PBEsol run on Ti2Nb2B3 (R-3m) finished: theoretical band gap = 0.00 eV
HSE06 run on tetragonal LaRu2Si2 (I4/mmm) finished: theoretical band gap = 0.00 eV; vs observed: band gap = 0 eV (ThCr2Si2 type, a metal, no gap)
r²SCAN run on tetragonal Fe2TeS6 (P4_2/mnm), at 15 gigapascals finished: change in volume = -17.46 %
PBEsol run on monoclinic MgZnTe2 (Pm) finished: hole mass (harmonic mean over directions) = 0.333 m_e
N12-SX run on orthorhombic Mg2AlSi2 (Immm), uniaxial strain ε = -0.8% along [010] finished: density of states within about 0.2 eV of the Fermi level = 0.277 states/eV per atom
r²SCAN run on stannite-type Cu2CdGeTe4, uniaxial strain ε = +2% along [001] finished: lattice constant a = 6.139 Å, lattice constant c = 12.23 Å, density = 5.925 g/cm³, mean distance to the nearest neighbour = 2.618 Å, shortest distance from Cd to its first shell of neighbours = 2.841 Å, longest distance from Cd to its first shell of neighbours = 2.841 Å; vs observed: unstrained Cu2CdGeTe4 (tetragonal, I-42m): a = 6.127 Å (X-ray diffraction), density = 6.05 g/cm³
r²SCAN run on monoclinic PbCdSe2 (C2/m) finished: volume = 26.2 Å³/atom
LAK run on rhombohedral K5LiSbAs (R3m) finished: mean electron effective mass = 0.18 m_e
r²SCAN run on trigonal BeCd5Te6 (P3m1), (11-20) biaxial strain, ε = -2.4% finished: lattice constant a = 4.471 Å, lattice constant c = 21.98 Å, density = 5.689 g/cm³, mean distance to the nearest neighbour = 2.712 Å, shortest distance from Cd to its first shell of neighbours = 2.788 Å, longest distance from Cd to its first shell of neighbours = 2.805 Å
LDA run on hexagonal MnRuGe (P6_3/mmc) finished: density of states within about 0.2 eV of the Fermi level = 0.567 states/eV per atom, spin polarisation near the Fermi level = 2.37 %, largest spin moment on one atom = 2.448 μB, magnetocrystalline anisotropy (positive for an easy axis) = -0.014 meV/atom, magnetocrystalline anisotropy per volume (positive for an easy axis) = -0.172 MJ/m³, orbital moment of the most magnetic element = 0.019 μB
BEEF-vdW run on orthorhombic CdZn4O5 (Immm) finished: theoretical smallest direct gap = 0.540 eV
MACE-MPA-0 (machine-learned potential) run on hexagonal LaCuGe (P-6m2), (0001) biaxial strain, ε = +1.5% finished: lowest optical phonon at the zone centre (negative if imaginary) = 90.76 cm⁻¹
SG4 run on orthorhombic Cu2HgPbS2Te2 (Fmm2) finished: formation energy = -0.07 eV/atom
r²SCAN run on tetragonal LiAg2SbSe4 (I-4) finished: lattice constant a = 6.037 Å, lattice constant c = 11.71 Å, density = 5.138 g/cm³, mean distance to the nearest neighbour = 2.556 Å
r²SCAN run on tetragonal CaRuCuSi2 (I-4m2), (001) biaxial strain, ε_∥ = -1.5%, ε_⊥ = 0 (remark: doubtful) finished: energy relative to the unstrained cell = 6.165 meV/atom
PBEsol run on cubic VNi7 (Fm-3m), (001) biaxial strain, ε = +3% finished: density of states within about 0.2 eV of the Fermi level = 1.257 states/eV per atom, spin polarisation near the Fermi level = -40.56 %, largest spin moment on one atom = 0.630 μB, energy relative to the unstrained cell = 12.66 meV/atom, mean in-plane stress, positive in tension = 6.232 GPa